Simulation summary

Ba2Sc2Au2Te5Se [No. 6]; GGA-PBEsol; energy of mixing from BaScAuTe3 and BaScAuSe3 in the P21/m structure 4.814 meV/atom
Ba2Sc2Au2TeSe5 [No. 6]; r²SCAN (remark: doubtful: the cell and its end members may not have kept one structure); energy of mixing from BaScAuTe3 and BaScAuSe3 in the P21/m structure 35.87 meV/atom